crystal	system	method	remark	result
gas-phase reaction Al(Me-amd)(C2H5)2 → AlH(Me-amd)(C2H5) + C2H4	Me-amd: N,N'-dimethylacetamidinate	CCSD(T)//PBE0-D3(BJ)	the same calculation in ωB97M-V missed its lab check on main-group barriers	single-step activation enthalpy at 298 K 204.6 kJ/mol
gas-phase reaction HfCpCl3 + Si(OH)3(Si(OH)3) → Hf(Si(OH)3)CpCl2 + SiCl(OH)3	second reactant: a molecular model of an oxygen vacancy, which is an Si-Si bond; surface modeled: silica	PBE0-D3(BJ)//ωB97X-D3(BJ)	not checked against measurements; the saddle lies below the separated products; another of the model's groups binds in the highest saddle, which may lie too low; a far lower saddle may exist	ΔH‡ (298 K, singlet path, vs. separated reactants) 39.1 kJ/mol